Calculated properties

With transition-state theory on r²SCAN+rVV10, we obtain for bis(ethylcyclopentadienyl)ruthenium adsorbed on a full inhibitor layer of 3-hexyne (bound by hexyne → C6H9* + ½ H2; 3.2 per nm²) on clean Ru(0001) surface (1.57 nm² cell) (remark: not checked against measurements; with estimated vibrations) an Arrhenius Ea for molecular desorption at 250 °C of 0.66 eV, a log10(A_des / s⁻¹) for molecular desorption at 250 °C of 18.2, a log10 of the first-order rate constant for molecular desorption in s⁻¹ at 150 °C of 10.4, a log10 of the first-order rate constant for molecular desorption in s⁻¹ at 250 °C of 11.9 and a log10 of the first-order rate constant for molecular desorption in s⁻¹ at 350 °C of 12.9.
With rev-vdW-DF2//r²SCAN+rVV10, we obtain for CH2F2 adsorbed on bare Si(100), with buckled dimers (p(2×2)) (coverage 0.85 per nm², intact) (remark: the same calculation in r2SCAN+rVV10 missed its lab check) an adsorbate binding energy Eb (more negative = stronger binding) of -0.27 eV.
With RPBE, we obtain for Co_Al at the Σ3 (111)[1-10] STGB in CsCl-type RhAl (one solute atom per 0.61 nm²) (remark: not checked against measurements; the fracture surfaces are metastable) a Rice-Wang change in cleavage work per impurity atom (negative when embrittling), impurity at its minimum-energy site on either cleaved surface of 0.01 eV.
With transition-state theory on optB88-vdW//r²SCAN+rVV10, we obtain for the reaction HfCpCl3 → C5H4Cl3Hf* + H* (by C-H scission; HfCpCl3 = trichloro(cyclopentadienyl)hafnium) at a full inhibitor layer of acetic acid (bound by AcOH → C2H3O2* + ½ H2; 7.4 per nm²), less one molecule per cell, on bare W(110) (1.48 nm² cell, gas at 10 Pa) (remark: not checked against measurements; from a constrained structure, not a true saddle; with estimated vibrations) a log10 of the rate constant from the adsorbed state in s⁻¹ at 250 °C of -25.2.
Calculations on a Mo vacancy (V(Mo)) in Mo3Al (space group Pm-3n) with RPBE + defect scattering theory (remark: not checked against measurements) yield a Δρ0/c in the dilute limit of 52.5 μΩ cm per at.%.
With ωB97X-D3(BJ), we obtain for gaseous Ga(CH2tBu)Cl2⁻ (doublet, anion of: dichloro(neopentyl)gallium) a Hirshfeld charge on Ga of 0.14 e, a Hirshfeld charge on the neopentyl ligand of -0.32 e, a Hirshfeld partial charge on each chlorine atom of -0.40 e, a Hirshfeld spin density on Ga of 0.66, a Hirshfeld spin population on the neopentyl ligand of 0.18 and a Hirshfeld spin population per Cl atom of 0.08.
Calculations on a substitutional S impurity at the Si site (S(Si)) in 4H-silicon carbide (on the quasi-cubic site of Si, net spin 1 μB at charge +1 and 0 μB at charge 0) with DD-r²SCAN (remark: the same atoms are lower as another defect; from an extrapolated curve; such barriers missed their lab check, and real ones can be far lower) yield a classical barrier to electron trapping by the defect in charge state +1, from configuration-coordinate curves of 0.33 eV.
With HSE, we obtain for C on N's site next to C on N's site in β-Si3N4 (space group P63/m) (charge -1, spin 1/2, on the N site with 3 Si at a mean 1.73 Å and the N site with 3 Si at a mean 1.73 Å, about C3h symmetry, nucleus: C with 3 Si at 1.78 Å, part of the defect and with the most spin, mean of 2 alike) (remark: this charge is never the stable one) an isotropic ¹³C hyperfine coupling constant of 71.8 MHz, a dipolar ¹³C hyperfine coupling constant T (A∥ = a_iso + 2T) of 39.0 MHz, a local spin population from Voronoi analysis of 0.408 electrons, a l = 0 projected spin population in the atom's PAW sphere of 0.017 electrons and an integrated p spin density inside the atomic PAW sphere of 0.217 electrons.
Calculations on the second intermediate in the aqueous cleavage of the Ti-N bond of Ti(OH)3-NHTi(OH)3 (a cluster model of the oxidised surface of a nitride of Ti) by two HF (3 further explicit waters, etchant at 1 mol/L, its parts already together, a path on which the metal first binds the new group; at this point: with the bond whole and a new group other than water on the metal) with ωB97M-V/SMD//B3LYP-D4 yield a Wiberg bond order (WBO) of the titanium–nitrogen bond to the leaving group of 0.44, a central Ti atomic charge (IAO) of 1.48 e and a leaving N atom charge (IAO) of -0.94 e.
With transition-state theory on r²SCAN+rVV10, we obtain for the reaction BH2* → BH* + H* (decomposition of an adsorbed fragment; the group's H moves to a surface Ge atom that is three or more bonds from its site, and its B atom bonds to a surface Ge atom that is two bonds from its site) at the two atoms of one dimer (Ge-BH2 and Ge-H) on otherwise clean germanium (001)-(2×1) surface (2.56 nm² cell) (remark: this method missed its lab check on barriers; a state with two lone dangling bonds may have a lower, spin-polarized form; the surface rearranged as it relaxed) a log k (base 10, s⁻¹), 300 °C of -3.4, a log k (base 10, s⁻¹), 400 °C of -0.9 and a log k (base 10, s⁻¹), 500 °C of 0.9.
With r²SCAN, we obtain for an O atom (bonded to 2 In and 2 Zn; 3.57 Å from the defect) at an O vacancy (charge 0; the missing O was bonded to 2 In and 1 Ga; nearest metals Ga at 1.5 Å, In at 1.8 Å, Zn at 3.2 Å, In at 3.3 Å and Zn at 3.4 Å) in amorphous In-Ga-Zn-O (In:Ga:Zn = 5:1:6) (remark: not checked against measurements; a learned potential made the glass; includes a lasting rearrangement of the glass; with the core hole its sign may differ) an initial-state O 1s core-level binding energy shift relative to the O average in the defect-free film of -0.26 eV and an initial-state O 1s core-level binding energy shift relative to the same atom in the defect-free structure of -0.29 eV.
Calculations on rutile TiO2 ((110) film clamped to the lattice of RhO2, space group Cmm2, the ideal rutile cell's axes a ≤ b) with r²SCAN+rVV10 (remark: not checked against measurements) yield a unit cell parameter a of 4.504 angstrom, a lattice constant b of 4.504 angstrom, a length of lattice vector c of 3.085 angstrom, a volume per f.u. of 31.29 Å³ and a largest departure of a unit-cell angle from 90° of 0.8 deg.
With r²SCAN, we obtain for the Si adatom on Mo/Si-terminated A15 Mo3Si(211) (ideal cut, lowest-energy termination) (remark: this method missed its lab check on pure metals' adatoms; this ideal face wouldn't be stable in equilibrium) a migration energy barrier transverse to [01-1] of 1.08 eV.
Calculations on an O atom (bonded to 2 Ga and 1 Zn; 2.47 Å from the defect) at interstitial H (charge -1; as H on metal; nearest metals Ga at 1.8 Å, In at 2.0 Å, Zn at 2.4 Å, In at 2.5 Å and Ga at 2.8 Å) in amorphous In-Ga-Zn-O (In:Ga:Zn = 3:2:1) with HSE06 on r²SCAN geometries (remark: such values missed their lab check; a learned potential made the glass; usually not the lowest form at this charge; includes a lasting rearrangement of the glass; the sign means little, as η is near 1) yield a nuclear quadrupole coupling constant C_Q of ¹⁷O of -3.88 MHz.
Calculations on Fe on B's site in cubic BAs (space group F-43m) (neutral, 1 unpaired electron) with r²SCAN (remark: rough, as its spin state depends on the k-points) yield a smallest eigenvalue of the on-site force-constant matrix of Fe of 18.4 eV/Å², an on-site force constant of Fe along the intermediate principal axis of 18.4 eV/Å² and a Fe self-force constant along the stiffest principal axis of 23.4 eV/Å².
With RPBE//rev-vdW-DF2, we obtain for the elementary step Mo(NH)(OH)Cl* → Mo(OH)Cl* + NH* on the Mo/N termination of β-Mo2N(001) (remark: a much lower path may exist) a reaction barrier measured from the adsorbed reactant of 1.31 eV.